Computed values

ordered W$_{0.75}$Mo$_{0.25}$S$_{0.5}$Se$_{1.5}$ in P3m1 by optPBE-vdW => volume 21.0 Å³/atom
Pd3Mg in I4/mmm by r2SCAN-L => volume 15.5 Å³/atom
Y$_3$TaN$_4$ in Cmmm by DFT-PBEsol => bulk modulus 213 GPa
GaB$_2$NAs$_2$ in P3m1 by rSCAN => energy of formation -0.27 eV/atom
Mg$_2$PbS$_3$ in P$\bar{3}$m1 by rMGGAC => calculated band gap 1.65 eV
MgTe in F-43m, +6.75% shear strain between [001] and [110] by DFT-PBEsol => energy relative to the unstrained cell 7.806 meV/atom, shear stress 1.114 GPa
InGe in P4/mmm by DFT (r2SCAN) => volume 22.3 Å³/atom
TiAu$_4$ in I4/mmm by WC => calculated band gap 0.00 eV
Ca$_3$SeC$_3$ in Cmmm, +0.5% uniaxial strain along [010] by PET-MAD-S 1.6+D3(BJ) (machine-learned potential) => volume 20.7 Å³/atom
Mg3SSe2 in P3m1 by DFT (r2SCAN) => mean electron mass 0.24 m_e
ZrAuCu4 in P6/mmm by r2SCAN+SOC => density of states within about 0.2 eV of the Fermi level 0.484 states/eV per atom
CsInF2Cl2 in P4/mmm by hybrid DFT (HSE06) => volume 25.8 Å³/atom
Ba$_2$ScAgO$_4$ in P4/mmm by hybrid DFT (HSE06) => calculated smallest direct gap 3.331 eV
Li3AgCl4 in I-42m by SevenNet-0 (machine-learned potential) => lowest optical phonon at the zone centre (negative if imaginary) 53.29 cm⁻¹
Ba2TaSnO6 in P4/mmm, -0.75% uniaxial strain along [110] by DFT-PBEsol => volume 14.3 Å³/atom
CeCoGe3 in I4mm, +1% uniaxial strain along [100] by r2SCAN-L => density of states within about 0.2 eV of the Fermi level 1.280 states/eV per atom
BeCu$_2$Br$_4$ in I$\bar{4}$2m by DFT-PBEsol => lowest optical phonon at the zone centre (negative if imaginary) 52.10 cm⁻¹, mean electronic relative permittivity 4.508, long-wavelength refractive index (mean over directions) 2.123, birefringence (extraordinary less ordinary index) -0.017
Mo3W2Ru in P4/mmm by optB88-vdW => density of states within about 0.2 eV of the Fermi level 1.005 states/eV per atom
ordered K$_{0.5}$Na$_{0.5}$ZnSb in P$\bar{3}$m1 by SOGGA => elastic constant C13 11.00 GPa, elastic constant C33 19.55 GPa, elastic constant C44 14.05 GPa, Poisson's ratio (Hill average) 0.203, longitudinal speed of sound in a polycrystal 3.514 km/s, transverse speed of sound in a polycrystal 2.146 km/s
In3Al3N5As in P3m1 by DFT (LDA) (remark: doubtful: it includes the strain energy of another functional's geometry) => energy of formation -0.69 eV/atom
CoCuAg$_8$ in Cmmm by DFT (r2SCAN) (remark: not the ground state) => energy of formation 0.12 eV/atom
ordered Y$_3$Al$_{0.5}$Ga$_{0.5}$Se$_2$ in C2/m by DFT-PBEsol => lowest optical phonon at the zone centre (negative if imaginary) 82.30 cm⁻¹
monoclinic nickel diphosphide, +3% biaxial strain in the (010) plane, other dimensions held by DFT-PBEsol => calculated smallest direct gap 0.321 eV; vs expt.: unstrained NiP2 (monoclinic, C2/c): band gap 0.5 eV (polycrystal, thermal gap, extrapolated to 0 K, resistivity versus temperature)
Rb$_2$CdF$_2$I$_2$ in I4/mmm by WC => lowest optical phonon at the zone centre (negative if imaginary) 37.25 cm⁻¹